Simulation summary

With HSE06, we obtain for a (10-11)-oriented Ga2Al3 surface (R-3m, #166) (7.5 Å thick film) (remark: doubtful) a N(E) within ~0.2 eV of E_F of 0.269 states/eV per atom.

With PBEsol, we obtain for a (010)-oriented B3NPAs surface (Cm, #8) (7.4 Å thick film) a conduction band minimum below the vacuum level of 4.4 eV.

Calculations on a neutral Nb-site vacancy in Nb2WMo (P4/mmm, #123) (32-atom supercell, elemental reference states) with HSE06 (remark: doubtful: it includes the strain energy of another functional's geometry) yield a formation enthalpy of 5.4 eV.

Calculations on a (101)-oriented Sc3Ru2Al surface (P4/mmm, #123) (6.1 Å thick film) with HSE06 (remark: doubtful) yield a N(E) within ~0.2 eV of E_F of 0.560 states/eV per atom.